DFT results

SevenNet-l3i5+D3(BJ) (machine-learned potential) gives rhombohedral KBe₂BO₃F₂ in #155 (geometry optimized from trigonal R32) an energy relative to the R-3c structure of 0.30 meV/atom.